Computed values

KGaH2 (Cmcm), holes; r2SCAN + SOC; 600 K Seebeck coefficient when doped to 1e+18 carriers per cubic centimeter 677 μV K⁻¹; 600 K Seebeck coefficient when doped to 1e+19 carriers per cubic centimeter 478 μV K⁻¹; 600 K Seebeck coefficient when doped to 1e+20 carriers per cubic centimeter 279 μV K⁻¹; 600 K Seebeck coefficient when doped to 1e+21 carriers per cubic centimeter 67 μV K⁻¹
CdI2-type PtO2, positive charge carriers (holes); r2SCAN + SOC; 600 K Seebeck coefficient when doped to 1e+18 carriers per cubic centimeter 820 μV K⁻¹; 600 K Seebeck coefficient when doped to 1e+19 carriers per cubic centimeter 622 μV K⁻¹; 600 K Seebeck coefficient when doped to 1e+20 carriers per cubic centimeter 423 μV K⁻¹; 600 K Seebeck coefficient when doped to 1e+21 carriers per cubic centimeter 226 μV K⁻¹
Ba3MgSi2O8 (P-3, No. 147), positive charge carriers (holes); r2SCAN + SOC (remark: The holes are so heavy that they may hop rather than move in bands, which the calculation assumes); 600 K Seebeck coefficient when doped to 1e+18 carriers per cubic centimeter 792 μV K⁻¹; 600 K Seebeck coefficient when doped to 1e+19 carriers per cubic centimeter 594 μV K⁻¹; 600 K Seebeck coefficient when doped to 1e+20 carriers per cubic centimeter 396 μV K⁻¹; 600 K Seebeck coefficient when doped to 1e+21 carriers per cubic centimeter 202 μV K⁻¹
Bi2Ge2S5 (P-3m1), electrons; HSE06 + SOC; 600 K Seebeck coefficient when doped to 1e+18 carriers per cubic centimeter -451 μV K⁻¹; 600 K Seebeck coefficient when doped to 1e+19 carriers per cubic centimeter -299 μV K⁻¹; 600 K Seebeck coefficient when doped to 1e+20 carriers per cubic centimeter -139 μV K⁻¹
2H-SiC, electron transport; r2SCAN + SOC; 600 K Seebeck coefficient when doped to 1e+18 carriers per cubic centimeter -512 μV K⁻¹; 600 K Seebeck coefficient when doped to 1e+19 carriers per cubic centimeter -316 μV K⁻¹; 600 K Seebeck coefficient when doped to 1e+20 carriers per cubic centimeter -138 μV K⁻¹
Ba2ZnF6 (I4/mmm), holes; HSE06 + SOC; 600 K Seebeck coefficient when doped to 1e+18 carriers per cubic centimeter 831 μV K⁻¹; 600 K Seebeck coefficient when doped to 1e+19 carriers per cubic centimeter 632 μV K⁻¹; 600 K Seebeck coefficient when doped to 1e+20 carriers per cubic centimeter 434 μV K⁻¹; 600 K Seebeck coefficient when doped to 1e+21 carriers per cubic centimeter 232 μV K⁻¹
GeAs4Se7 (P-3m1, No. 164), electron transport; r2SCAN + SOC (remark: The undoped crystal's own electrons and holes change the coefficient by 10 μV/K or more up to 10¹⁸ per cm³ at 600 K and up to 10¹⁹ at 900 K, and the second set's often at heavier doping and lower temperature too. Those values hang on the gap, and on giving electrons and holes the same relaxation time. r2SCAN usually makes a gap too narrow. HSE06 gives these bands a gap of 0.66 eV); 600 K Seebeck coefficient when doped to 1e+18 carriers per cubic centimeter -254 μV K⁻¹; 600 K Seebeck coefficient when doped to 1e+19 carriers per cubic centimeter -256 μV K⁻¹; 600 K Seebeck coefficient when doped to 1e+20 carriers per cubic centimeter -134 μV K⁻¹; 600 K Seebeck coefficient when doped to 1e+21 carriers per cubic centimeter -102 μV K⁻¹
cubic spinel ZnIn2S4, positive charge carriers (holes); r2SCAN + SOC; 600 K Seebeck coefficient when doped to 1e+18 carriers per cubic centimeter 812 μV K⁻¹; 600 K Seebeck coefficient when doped to 1e+19 carriers per cubic centimeter 613 μV K⁻¹; 600 K Seebeck coefficient when doped to 1e+20 carriers per cubic centimeter 415 μV K⁻¹; 600 K Seebeck coefficient when doped to 1e+21 carriers per cubic centimeter 218 μV K⁻¹
wurtz-stannite Cu2HgSiSe4, electron transport; r2SCAN + SOC (remark: The undoped crystal's own electrons and holes change the coefficient by 10 μV/K or more up to 10¹⁸ per cm³ at 600 K and up to 10¹⁹ at 900 K, and the second set's often at heavier doping and lower temperature too. Those values hang on the gap, and on giving electrons and holes the same relaxation time. r2SCAN usually makes a gap too narrow. HSE06 gives these bands a gap of 1.01 eV); 600 K Seebeck coefficient when doped to 1e+18 carriers per cubic centimeter -220 μV K⁻¹; 600 K Seebeck coefficient when doped to 1e+19 carriers per cubic centimeter -125 μV K⁻¹; 600 K Seebeck coefficient when doped to 1e+20 carriers per cubic centimeter -56 μV K⁻¹
chalcopyrite In0.5Ga0.5P, positive charge carriers (holes); r2SCAN + SOC; 600 K Seebeck coefficient when doped to 1e+18 carriers per cubic centimeter 626 μV K⁻¹; 600 K Seebeck coefficient when doped to 1e+19 carriers per cubic centimeter 428 μV K⁻¹; 600 K Seebeck coefficient when doped to 1e+20 carriers per cubic centimeter 240 μV K⁻¹; 600 K Seebeck coefficient when doped to 1e+21 carriers per cubic centimeter 87 μV K⁻¹
zirconium nickel indium antimonide Zr2Ni2InSb (I-42d, No. 122), positive charge carriers (holes); HSE06 + SOC; 600 K Seebeck coefficient when doped to 1e+18 carriers per cubic centimeter 130 μV K⁻¹; 600 K Seebeck coefficient when doped to 1e+19 carriers per cubic centimeter 513 μV K⁻¹; 600 K Seebeck coefficient when doped to 1e+20 carriers per cubic centimeter 334 μV K⁻¹; 600 K Seebeck coefficient when doped to 1e+21 carriers per cubic centimeter 146 μV K⁻¹
Ba2PO3N (Pnma, No. 62), positive charge carriers (holes); HSE06 + SOC; 600 K Seebeck coefficient when doped to 1e+18 carriers per cubic centimeter 721 μV K⁻¹; 600 K Seebeck coefficient when doped to 1e+19 carriers per cubic centimeter 523 μV K⁻¹; 600 K Seebeck coefficient when doped to 1e+20 carriers per cubic centimeter 326 μV K⁻¹; 600 K Seebeck coefficient when doped to 1e+21 carriers per cubic centimeter 140 μV K⁻¹
Ag6SiO4(SO4) (I41/amd, No. 141), positive charge carriers (holes); r2SCAN + SOC (remark: The undoped crystal's own electrons and holes change the coefficient by 10 μV/K or more up to 10¹⁹ per cm³ at 300 K, up to 10²⁰ at 600 K and up to 10²⁰ at 900 K, and the second set's often at heavier doping and lower temperature too. Those values, of which some even have their sign reversed, hang on the gap, and on giving electrons and holes the same relaxation time. r2SCAN usually makes a gap too narrow. HSE06 gives these bands a gap of 0.90 eV); 600 K Seebeck coefficient when doped to 1e+18 carriers per cubic centimeter -72 μV K⁻¹; 600 K Seebeck coefficient when doped to 1e+19 carriers per cubic centimeter -40 μV K⁻¹; 600 K Seebeck coefficient when doped to 1e+20 carriers per cubic centimeter 150 μV K⁻¹; 600 K Seebeck coefficient when doped to 1e+21 carriers per cubic centimeter 56 μV K⁻¹
clinopyroxene-type LiVO3, electron transport; r2SCAN + SOC (remark: The electrons are so heavy that they may hop rather than move in bands, which the calculation assumes); 600 K Seebeck coefficient when doped to 1e+18 carriers per cubic centimeter -812 μV K⁻¹; 600 K Seebeck coefficient when doped to 1e+19 carriers per cubic centimeter -613 μV K⁻¹; 600 K Seebeck coefficient when doped to 1e+20 carriers per cubic centimeter -415 μV K⁻¹; 600 K Seebeck coefficient when doped to 1e+21 carriers per cubic centimeter -220 μV K⁻¹
KAsOF4 (P21/c, No. 14), electron transport; HSE06 + SOC; 600 K Seebeck coefficient when doped to 1e+18 carriers per cubic centimeter -552 μV K⁻¹; 600 K Seebeck coefficient when doped to 1e+19 carriers per cubic centimeter -355 μV K⁻¹; 600 K Seebeck coefficient when doped to 1e+20 carriers per cubic centimeter -169 μV K⁻¹; 600 K Seebeck coefficient when doped to 1e+21 carriers per cubic centimeter -44 μV K⁻¹
barium gold fluoride BaAu2F8 (I-4, No. 82), positive charge carriers (holes); r2SCAN + SOC (remark: The holes are so heavy that they may hop rather than move in bands, which the calculation assumes); 600 K Seebeck coefficient when doped to 1e+18 carriers per cubic centimeter 830 μV K⁻¹; 600 K Seebeck coefficient when doped to 1e+19 carriers per cubic centimeter 632 μV K⁻¹; 600 K Seebeck coefficient when doped to 1e+20 carriers per cubic centimeter 433 μV K⁻¹; 600 K Seebeck coefficient when doped to 1e+21 carriers per cubic centimeter 233 μV K⁻¹